Simulation summary

formula, symmetry, case, method, remark, result
Ta4Pd, I4/m, -, TM, -, calculated band-gap energy 0.00 eV
TaCo, Pm-3m, "-3% biaxial strain in the (001) plane, other dimensions held", r2SCAN+SOC, not the ground state, net magnetization 0.90 Bohr magnetons per atom
TaRuCo, P63/mmc, -, r2SCAN-L, -, formation energy -0.26 eV per atom
FeRu4In5, P4/mmm, -, HSE, -, N(E) within ~0.2 eV of E_F 0.312 states/eV per atom; spin polarization near the Fermi level -5.81 %; largest local magnetic moment (spin contribution) 3.000 μ_B